DFT results

When Si on C's site near the interface of SiO2 on 4H-SiC(1-100) (5.6 Å into the 4H-SiC from interface 1, at a site bonded to 4 Si) is calculated with HSE06 (remark: one site in one model; this method missed its lab check), the effective Hubbard correlation energy U of the defect at charge +1 is 0.49 eV.